First-principles data

crystal	space group	functional	shear modulus [GPa]	Young's modulus [GPa]	Poisson ratio	density [g/cm³]	hydrostatic bulk modulus [GPa]	universal anisotropy index
VMgAgO4	#82	r2SCAN	15.5	42.8	0.38	3.80	60.4	0.27